Calculated properties

| Compound | Symmetry | System | Theory | Remark | ²⁹Si HFC Axx (principal value of smallest magnitude) [MHz] | ²⁹Si A-tensor principal component of second-largest magnitude [MHz] | Silicon-29 hyperfine interaction along the principal axis of strongest coupling [MHz] |
|---|---|---|---|---|---|---|---|
| 4H-carborundum | P63mc, No. 186 | substitutional nitrogen on the carbon site paired with substitutional phosphorus on the carbon site, 4H polytype, charge +1, spin 1/2, on the hexagonal site of C and the hexagonal site of C, about C1 symmetry, nucleus: Si with 2 C at 1.85 Å, 1 N at 1.88 Å and 1 P at 2.20 Å, with the most spin | HSE06 | sensitive to the k-mesh; the isotropic part lacks core polarization | -68.5 | -68.9 | -143 |
| diamond cubic elemental silicon | - | substitutional arsenic paired with substitutional zinc, charge 0, spin 1/2, about Cs symmetry, nucleus: Si with 3 Si at 2.33 to 2.36 Å and 1 Zn at 2.41 Å, with the most spin, mean of 2 alike | HSE06 | the isotropic part lacks core polarization | -45.8 | -47.1 | -118 |